Calculated properties

α-cristobalite SiO2(101) surface with a single-silanol density of 4.9 nm⁻², reaction O-Fe(C5H5)* + N2H4 → O-Fe(NHNH2)* + CpH (co-reactant's ligand exchange; following O-H* + FeCp2 → O-Fe(C5H5)* + CpH; the grafted Fe is bonded to one O and one OH of the surface), slab model with a 1.63 nm² lateral cell by r²SCAN+rVV10 -> Bader charge of reacting Fe (TS) 1.26 e, Bader charge of reacting N (TS) -0.84 e, Bader charge of reacting H (TS) 0.29 e